Computed values

Na4B2O5 in C2/c, electrons as charge carriers by r2SCAN + spin-orbit coupling → thermoelectric power at 600 K and a carrier density of 1e+18 cm⁻³ -502 μV/K, thermoelectric power at 600 K and a carrier density of 1e+19 cm⁻³ -306 μV/K, thermoelectric power at 600 K and a carrier density of 1e+20 cm⁻³ -130 μV/K
AgIn2SbTe2 in I-4m2 by r2SCAN+rVV10 → volume per atom 33.9 Å³ per atom
Al5C3N in P63/mmc, evaluated at temperature T = 600 K by r2SCAN → phonon frequency below which 50% of the heat is carried 183 cm^-1, phonon frequency below which 90% of the heat is carried 440 cm^-1
LaMg2AuSn in I4mm by PBEsol + spin-orbit coupling → ħω_p 3.2 eV, Fermi-surface rms of the electron group velocity 0.47 ×10⁶ m/s, N(E_F) for both spins 0.43 per eV per atom, dimensionless electron–phonon coupling (EPC) strength λ 0.32, electron-phonon coupling parameter for transport 0.29, energy below which phonons contribute 50% of the transport coupling constant λ_tr 8.2 meV
thorium diphosphate (ThP2O7) in Pa-3, p-type carriers by r2SCAN + spin-orbit coupling (remark: The holes are so heavy that they may hop rather than move in bands, which the calculation assumes) → maximum PF/τ at 300 K 6.2 ×10¹⁰ W/(m K² s), maximum PF/τ at 600 K 5.9 ×10¹⁰ W/(m K² s), maximum PF/τ at 900 K 6.0 ×10¹⁰ W/(m K² s)
ZrHfS6 in Pm by r2SCAN + spin-orbit coupling → σ/τ (undoped, best-conducting axis, 900 K) 0.0046 ×10¹⁸ per Ω m s, σ_2/τ (undoped, 900 K) 0.0012 ×10¹⁸ per Ω m s, undoped σ/τ along the least conducting axis at 900 K 0.00021 ×10¹⁸ per Ω m s
FeZnLa2O6 in R-3, evaluated at temperature T = 300 K by r2SCAN+U → median mean free path of heat carriers 0.91 nm, median velocity of the phonons responsible for heat conduction 2.3 km/s, median lifetime of heat-carrying phonons 0.42 ps
GaBiO3 in Pmc21 by r2SCAN → highest polar longitudinal optical phonon frequency 718 cm^-1